DFT results

Crystal & Space group & Case & Functional & Remark & Result \\
\hline
hexavanadium tridecaoxide (V6O13) & C2/m, no. 12 & (100) surface plane, terminated by a half layer of O over O and V & DFT (r2SCAN) & - & surface energy 0.86 J/m² \\
ZnFeF4 (100) & Cmmm, no. 65 & terminated by F over ZnFeF2, from the bulk band edges & hybrid DFT (HSE06) & - & electron affinity 3.88 eV \\
Ga3AlO6 & R-3 & (10-11) surface, ending in AlO over O & DFT (r2SCAN) & - & filled surface states above valence top 0.32 eV; empty surface states below conduction bottom 0.47 eV; tensile surface stress averaged over directions -0.3 N/m \\
Ba2Ti4O9F2 & C2/m, no. 12 & Cl_O, Wyckoff site 2a, x = 0, y = 0, z = 0 & hybrid DFT (HSE06) & further charges may be stable & transition level above valence band (+1/0) 3.71 eV; transition level below conduction band (+1/0) 0.41 eV \\
Heusler ScCu2Al (100) & - & terminated by ScAl over 2 Cu & DFT (r2SCAN) & - & work function 3.71 eV \\
YTixV1−xO3 (x = 0.625) & Pnma, no. 62 & random mixed crystal & r2SCAN+U & - & mixing energy -5.1 meV/atom; interaction parameter -0.109 eV per shared site; net spin moment 0.27 μB/atom; density 5.36 g/cm³; volume above Vegard's law 0.3 % \\
disilicon dinitride oxide (Si2N2O) & Cmc21, no. 36 & B_Si–P_Si center & PBE0 & some electrons of B_Si–P_Si(-4) may be the host's own; B_Si–P_Si(-4) may not be converged; the host may rearrange around B_Si–P_Si(-4); some electrons of P_Si(-3) may be the host's own & binding energy (positive if they attract) (B_Si(-1) + P_Si(-3) → B_Si–P_Si(-4)) -1.16 eV \\
MgCdSe2 & R3m, no. 160 & N_Se, Wyckoff site 3a, x = 0, y = 0, z = 0.37 & hybrid DFT (HSE06) & further charges may be stable & transition level above valence band (+3/+1) 0.09 eV; transition level below conduction band (+3/+1) 2.22 eV; transition level above valence band (+1/0) 0.23 eV; transition level below conduction band (+1/0) 2.08 eV; transition level above valence band (0/-1) 0.40 eV; transition level below conduction band (0/-1) 1.91 eV \\
LiRhIn2 & Fm-3m & (100) surface, ending in half a plane of In over LiRh & DFT (r2SCAN) & - & surface energy 1.21 J/m² \\
wurtzite aluminum nitride & - & Ga_Al–O_N center & hybrid DFT (HSE06) & - & transition level above valence band (+1/-1) 4.56 eV; transition level below conduction band (+1/-1) 1.04 eV \\
WO3 & P-421m & F on O's site, site 4e at 0.24 0.74 0.51 & r2SCAN with HSE06 band edges & further charges may be stable; The perfect crystal gains by a distortion that a defect or a carrier set off in another calculation, so it is probably unstable at 0 K, and these numbers are for the undistorted form & transition level below conduction band (+1/0) 0.01 eV \\
palladium (Pd) & Fm-3m, no. 225 & dilute Al impurity & DFT (r2SCAN) & it replaces Pd & heat of solution from its element -2.68 eV; heat of solution at saturation 0.09 eV; change of volume -2.3 Å³ per solute atom \\